Within HISS, near-interfacial V_O in an amorphous Al2O3/In3GaZn2O8 bilayer, both layers amorphous (5.2 Å into the amorphous Al2O3 from interface 1) (remark: one site in one model; one charge is only metastable; the same calculation in HSE06 missed its lab check) is found to have a transition level above valence band of amorphous In3GaZn2O8 (+1/0) of 3.82 eV.
Within r2SCAN+rVV10 with HSE06 band edges, Sc on Hf's site in 1T-HfS2 in P-3m1 (remark: this method missed its lab check) is found to have a highest stable charge of 0.00 e and a lowest stable charge of -1 e.